DFT results

r2SCAN run on SnHfO3 (R3m) finished: electron effective mass = 0.39 electron masses
HSE06 run on Ba2LaTaO6 (C2/m) finished: lattice constant a = 10.51 Å, lattice constant b = 6.085 Å, lattice constant c = 6.148 Å, density = 7.133 g/cm³, mean distance to the nearest neighbour = 2.176 Å, β of the conventional cell = 125.1 °
HISS run on AlLa2Y (I-4m2) finished: calculated band gap = 0.00 eV
HSE12s+SOC run on Ti4AsSiN2 (P-6m2), on the lattice of Ti4AuSiN2 finished: density of states within about 0.2 eV of the Fermi level = 0.439 states/eV per atom
SevenNet-l3i5 (machine-learned potential) run on Ca2Mn3AgGe4 (C222) finished: shear modulus (Hill average) = 28.47 GPa, Young's modulus (Hill average) = 73.71 GPa, highest zone-centre vibration of the computed cell = 257.5 cm⁻¹, energy of mixing from CaAg2Ge2 and CaMn2Ge2 in the I4/mmm structure = 12.06 meV/atom, Poisson's ratio (Hill average) = 0.295, longitudinal speed of sound in a polycrystal = 4.136 km/s
LDA+U run on NiCN2 (P-6m2), at 16 GPa finished: largest spin moment on one atom = 1.452 μB
PBEsol run on SrAu2Al3 (P6/mmm) finished: elastic constant C33 = 195.1 GPa, elastic constant C44 = 49.69 GPa, Drude plasma energy (mean over directions) = 5.984 eV, Drude plasma energy (in the basal plane) = 5.787 eV, Drude plasma energy (along c) = 6.359 eV, resistivity times mean free path, ρλ (mean over directions) = 13.24 10⁻¹⁶ Ω m²
M06 run on Mg2ZnO3 (P-6m2), +2% biaxial strain in the (0001) plane, other dimensions held finished: calculated band gap = 4.20 eV
r2SCAN run on Cu2MgCl4 (P-42m) finished: static dielectric constant = 5.6
r2SCAN run on TaMo5 (Cmmm), +2% biaxial strain in the (001) plane finished: lattice constant a = 4.573 Å, lattice constant b = 9.712 Å, lattice constant c = 4.408 Å, density = 11.21 g/cm³, mean distance to the nearest neighbour = 2.722 Å, shortest distance from Mo to its first shell of neighbours = 2.710 Å
MACE-MPA-0+D3(BJ) (machine-learned potential) run on Zr2TaNb5Se12 (P1) finished: formation energy = -0.80 eV per atom
PBEsol run on 2H-SiC, -1.5% uniaxial strain along [0001] finished: calculated band gap = 2.18 eV; vs lab value: unstrained SiC (2H, P63mc): band gap 3.3 eV (indirect)